Computed values

Compound, System, Theory, Remark, Result
clean Ru(0001) surface, "reaction Ru(tmm)(CO)3 → C7H5O3Ru* + H* (by C-H scission; Ru(tmm)(CO)3 = tricarbonyl(trimethylenemethane)ruthenium) at a full inhibitor layer of CF3COOH (bound by CF3COOH → C2O2F3* + ½ H2; 6.3 per nm²), cell footprint 1.57 nm², gas pressure set to 10 Pa", transition-state theory on r²SCAN+rVV10, "not checked against measurements; a surface atom is drawn up, over an unknown barrier; from a constrained structure, not a true saddle; the final products' energy is unknown; the inhibitors move aside, over an unknown barrier; with estimated vibrations", "log10 of the net rate per site in s⁻¹ at 150 °C, ignoring competing reactions -79.0; log10 of the net rate per site in s⁻¹ at 250 °C, ignoring competing reactions -64.1; log10 of the net rate per site in s⁻¹ at 350 °C, ignoring competing reactions -54.0"
Ge_P in free-standing monolayer phosphorene, -, r²SCAN+rVV10, such values missed their lab check, acceptor level (0/-) above Ev 0.58 eV; acceptor level (0/-) below Ec 0.45 eV; vacuum-referenced (0/-1) charge transition level -4.61 eV
atomic N on the Cu(111) surface, "2.0 N atoms/nm², most stable site", rev-vdW-DF2, -, largest host-lattice atomic displacement u_max 0.14 Å; host deformation energy 0.13 eV
otherwise H-covered 3C-SiC(001)-2×1, "band of the bend of SiH bonded to two C and Si (the higher in wavenumber of 2 such; one mode per cell) at the reacting site before the step C2H2(g) → C2H2* (at the two atoms of one dimer (bare Si and bare Si)), simulation cell of 1.5 nm²", PBEsol, "less sure, as it couples to atoms that were held", harmonic frequency 695 cm^-1